DFT results

Formula; Space group; Method; Remark; Largest local moment [Bohr magnetons]; net magnetization [T]; Energy of the lowest non-ferromagnetic order relative to the ferromagnetic state [meV per magnetic atom]
monoclinic SrCoSb2S5; P21/c; r2SCAN; -; 2.34; 0.00; -60
tetragonal Pr3Ru2O8; P4/mmm; r2SCAN; 4f moments left out; 1.39; 0.00; -212